Janus SnSSe (P3m1), sheet, 3 layers by PBE+D3(BJ) (remark: doubtful) → electron affinity 5.01 eV
In₂Ga₃Sb₅ (Imm2), Ge dopant on a Sb site (next to 4 Ga), doped with 20% germanium by LAK → calculated widest gap in the density of states around E_F 0.430 eV, calculated gap between the highest occupied and lowest unoccupied levels 0.000 eV [lab value: undoped Ga0.6In0.4Sb (alloy, F-43m): band gap = 0.4 eV (polycrystal, 300 K, electrical and optical)]
Si₂AsP, neutral antisite As on the P sublattice (site 1 of 3) in a sheet, 36-atom supercell by HSE03 (remark: doubtful) → calculated widest gap in the density of states around E_F 2.304 eV, calculated gap between the highest occupied and lowest unoccupied levels 2.304 eV
pyrite-type PtBi₂ by vdW-DF-cx (remark: doubtful: it includes the strain energy of another functional's geometry) → ΔE_f -0.16 eV/atom